First-principles data

MS2 run on monoclinic GeCSi2O8 (space group C2) (remark: doubtful: it includes the strain energy of another functional's geometry) finished: formation energy = -1.91 eV/atom